Calculated properties

With AM05, we obtain for CaZrN2 [#166] (+0.5% biaxial strain in the (0001) plane) an energy relative to the unstrained cell of 0.759 meV/atom and a mean in-plane stress, positive in tension of 2.095 GPa. Calculations on PbCdSn2Se4 [#12] (+3% biaxial strain in the (010) plane) with DFT-PBEsol yield an energy relative to the unstrained cell of 12.38 meV/atom and a mean in-plane stress, positive in tension of 2.441 GPa. Calculations on LuScAs2O8 [I-4m2] (+3% shear strain between [001] and [100]) with PET-MAD-S 1.6 (machine-learned potential) yield an energy relative to the unstrained cell of 2.650 meV/atom and a shear stress of 2.338 GPa. With EAM (force field), we obtain for ZrAuCu4 [#216] (-0.8% biaxial strain in the (111) plane) an energy relative to the unstrained cell of 1.327 meV/atom and a mean in-plane stress, positive in tension of -1.955 GPa.